Calculations on K₃CuAg₂C₆ in #12 with DFT-PBEsol (remark: doubtful: it relaxed to a cell whose proportions differ from the given one's by over 8%) yield a longitudinal wave velocity of the polycrystalline aggregate of 4.444 km s⁻¹, a transverse wave speed cT in a polycrystalline solid of 2.430 km s⁻¹ and a Debye characteristic temperature from elastic data of 283.9 K. With DFT-PBEsol, we obtain for Nb₆Mo₃W in #38 a longitudinal wave velocity of the polycrystalline aggregate of 5.616 km s⁻¹, a transverse wave speed cT in a polycrystalline solid of 2.715 km s⁻¹ and a Debye characteristic temperature from elastic data of 356.5 K. Calculations on NaLi₃Sr₂Se₄ in #8 with DFT-HSE06 yield a longitudinal wave velocity of the polycrystalline aggregate of 4.330 km s⁻¹, a transverse wave speed cT in a polycrystalline solid of 2.537 km s⁻¹ and a Debye characteristic temperature from elastic data of 288.6 K. With MACE-MPA-0 (machine-learned potential), we obtain for Ca₃AlO in #221 a longitudinal wave velocity of the polycrystalline aggregate of 6.125 km s⁻¹, a transverse wave speed cT in a polycrystalline solid of 3.554 km s⁻¹ and a Debye characteristic temperature from elastic data of 413.0 K. With DFT-PBEsol, we obtain for Cu₂ZnCdV₂O₈ in #12 a longitudinal wave velocity of the polycrystalline aggregate of 5.753 km s⁻¹, a transverse wave speed cT in a polycrystalline solid of 2.623 km s⁻¹ and a Debye characteristic temperature from elastic data of 389.7 K. With DFT-PBEsol, we obtain for TiNiSi₄ in #166 a longitudinal wave velocity of the polycrystalline aggregate of 7.723 km s⁻¹, a transverse wave speed cT in a polycrystalline solid of 4.391 km s⁻¹ and a Debye characteristic temperature from elastic data of 596.8 K. With BEEF-vdW, we obtain for SrCa3Cu in Pm-3m a longitudinal wave velocity of the polycrystalline aggregate of 3.902 km s⁻¹, a transverse wave speed cT in a polycrystalline solid of 2.269 km s⁻¹ and a Debye characteristic temperature from elastic data of 219.8 K. With PET-OMAD-S (machine-learned potential), we obtain for RuPdP in #216 a longitudinal wave velocity of the polycrystalline aggregate of 5.893 km s⁻¹, a transverse wave speed cT in a polycrystalline solid of 2.870 km s⁻¹ and a Debye characteristic temperature from elastic data of 397.6 K. Calculations on In₂LuAlSe₂S₄ in #1 with DFT-PBEsol yield a longitudinal wave velocity of the polycrystalline aggregate of 4.647 km s⁻¹, a transverse wave speed cT in a polycrystalline solid of 2.353 km s⁻¹ and a Debye characteristic temperature from elastic data of 280.2 K. With DFT-PBEsol, we obtain for K3TlBr4 in Pm-3m a longitudinal wave velocity of the polycrystalline aggregate of 2.699 km s⁻¹, a transverse wave speed cT in a polycrystalline solid of 1.448 km s⁻¹ and a Debye characteristic temperature from elastic data of 146.9 K. Calculations on La₂NiGe₃ in #25 with DFT-PBEsol yield a longitudinal wave velocity of the polycrystalline aggregate of 4.690 km s⁻¹, a transverse wave speed cT in a polycrystalline solid of 2.708 km s⁻¹ and a Debye characteristic temperature from elastic data of 321.8 K. Calculations on Mg6SnS8 in Fm-3m with PET-MAD-S 1.6 (machine-learned potential) yield a longitudinal wave velocity of the polycrystalline aggregate of 6.509 km s⁻¹, a transverse wave speed cT in a polycrystalline solid of 3.896 km s⁻¹ and a Debye characteristic temperature from elastic data of 481.5 K. With DFT-PBEsol, we obtain for In₂Al₃As₄Sb in #8 a longitudinal wave velocity of the polycrystalline aggregate of 4.697 km s⁻¹, a transverse wave speed cT in a polycrystalline solid of 2.597 km s⁻¹ and a Debye characteristic temperature from elastic data of 291.0 K. Calculations on CrAu₂Pd in #123 with DFT-PBEsol yield a longitudinal wave velocity of the polycrystalline aggregate of 4.074 km s⁻¹, a transverse wave speed cT in a polycrystalline solid of 1.926 km s⁻¹ and a Debye characteristic temperature from elastic data of 258.1 K. Calculations on HfZr₃Ga₂ in #42 with DFT-PBEsol yield a longitudinal wave velocity of the polycrystalline aggregate of 4.861 km s⁻¹, a transverse wave speed cT in a polycrystalline solid of 2.667 km s⁻¹ and a Debye characteristic temperature from elastic data of 328.6 K. With PET-OMAD-S (machine-learned potential), we obtain for TiPdSi in #216 a longitudinal wave velocity of the polycrystalline aggregate of 6.094 km s⁻¹, a transverse wave speed cT in a polycrystalline solid of 3.007 km s⁻¹ and a Debye characteristic temperature from elastic data of 395.9 K. Calculations on Ba3Mg3Pd3ZnCd2 in Cm with DFT-PBEsol yield a longitudinal wave velocity of the polycrystalline aggregate of 3.252 km s⁻¹, a transverse wave speed cT in a polycrystalline solid of 1.705 km s⁻¹ and a Debye characteristic temperature from elastic data of 190.0 K. With DFT-PBEsol, we obtain for Cs₂BrClF₄ in #10 a longitudinal wave velocity of the polycrystalline aggregate of 2.143 km s⁻¹, a transverse wave speed cT in a polycrystalline solid of 0.983 km s⁻¹ and a Debye characteristic temperature from elastic data of 110.2 K. With DFT-PBEsol, we obtain for CsKZnSiTe4 in I222 a longitudinal wave velocity of the polycrystalline aggregate of 2.571 km s⁻¹, a transverse wave speed cT in a polycrystalline solid of 1.400 km s⁻¹ and a Debye characteristic temperature from elastic data of 144.8 K. With DFT-PBEsol, we obtain for Zr₃Mg in #47 a longitudinal wave velocity of the polycrystalline aggregate of 4.660 km s⁻¹, a transverse wave speed cT in a polycrystalline solid of 2.461 km s⁻¹ and a Debye characteristic temperature from elastic data of 293.0 K. Calculations on LaYPd₂ in #225 with PET-OMat-S (machine-learned potential) yield a longitudinal wave velocity of the polycrystalline aggregate of 3.615 km s⁻¹, a transverse wave speed cT in a polycrystalline solid of 1.552 km s⁻¹ and a Debye characteristic temperature from elastic data of 182.3 K. With PET-OMAD-S (machine-learned potential), we obtain for InGaAl₂SbAs₃ in #8 a longitudinal wave velocity of the polycrystalline aggregate of 4.536 km s⁻¹, a transverse wave speed cT in a polycrystalline solid of 2.524 km s⁻¹ and a Debye characteristic temperature from elastic data of 284.2 K. With DFT-PBEsol, we obtain for Ru₂Rh₄In₅Ga in #107 a longitudinal wave velocity of the polycrystalline aggregate of 5.072 km s⁻¹, a transverse wave speed cT in a polycrystalline solid of 2.617 km s⁻¹ and a Debye characteristic temperature from elastic data of 348.2 K. With DFT-r2SCAN, we obtain for Cu₂MnZrTe₄ in #42 a longitudinal wave velocity of the polycrystalline aggregate of 3.427 km s⁻¹, a transverse wave speed cT in a polycrystalline solid of 1.440 km s⁻¹ and a Debye characteristic temperature from elastic data of 157.0 K. Calculations on Ca6SnO8 in Fm-3m with rigid-ion Morse (force field) yield a longitudinal wave velocity of the polycrystalline aggregate of 7.019 km s⁻¹, a transverse wave speed cT in a polycrystalline solid of 4.017 km s⁻¹ and a Debye characteristic temperature from elastic data of 546.3 K. With DFT-PBEsol, we obtain for Ag₂Al₂STeSe₂ in #5 a longitudinal wave velocity of the polycrystalline aggregate of 4.117 km s⁻¹, a transverse wave speed cT in a polycrystalline solid of 1.937 km s⁻¹ and a Debye characteristic temperature from elastic data of 223.7 K. With DFT-PBEsol, we obtain for MgHg₃Te₄ in #215 a longitudinal wave velocity of the polycrystalline aggregate of 2.884 km s⁻¹, a transverse wave speed cT in a polycrystalline solid of 1.370 km s⁻¹ and a Debye characteristic temperature from elastic data of 141.2 K. With DFT-PBEsol, we obtain for GaPOSe2S in P1 a longitudinal wave velocity of the polycrystalline aggregate of 3.485 km s⁻¹, a transverse wave speed cT in a polycrystalline solid of 2.104 km s⁻¹ and a Debye characteristic temperature from elastic data of 246.1 K. With DFT-PBEsol, we obtain for NiCoSe₂ in #166 a longitudinal wave velocity of the polycrystalline aggregate of 4.401 km s⁻¹, a transverse wave speed cT in a polycrystalline solid of 1.988 km s⁻¹ and a Debye characteristic temperature from elastic data of 259.5 K. Calculations on Ti₃W₅ in #229 with EAM (force field) yield a longitudinal wave velocity of the polycrystalline aggregate of 5.305 km s⁻¹, a transverse wave speed cT in a polycrystalline solid of 2.859 km s⁻¹ and a Debye characteristic temperature from elastic data of 373.7 K. Calculations on ZrCu₄Al in #216 with PET-MAD-S 1.6 (machine-learned potential) yield a longitudinal wave velocity of the polycrystalline aggregate of 5.131 km s⁻¹, a transverse wave speed cT in a polycrystalline solid of 2.655 km s⁻¹ and a Debye characteristic temperature from elastic data of 368.7 K. With HISS, we obtain for Mg₃ZnSi₂ in #224 a longitudinal wave velocity of the polycrystalline aggregate of 6.821 km s⁻¹, a transverse wave speed cT in a polycrystalline solid of 4.177 km s⁻¹ and a Debye characteristic temperature from elastic data of 504.8 K.